First-principles data

* Bi2O3(0001) surface [R-3c, rhombohedral], film 4.6 angstroms in thickness: GGA-PBEsol average distance from each atom to its closest neighbor 2.165 Å, vertical distance between the film's topmost and bottommost nuclei 3.871 Å, minimum interatomic distance 2.139 Å
* baddeleyite-type NbNO [P21/c], (010) surface, 5.0 Å film: GGA-PBEsol average distance from each atom to its closest neighbor 1.904 Å, vertical distance between the film's topmost and bottommost nuclei 3.945 Å, minimum interatomic distance 1.851 Å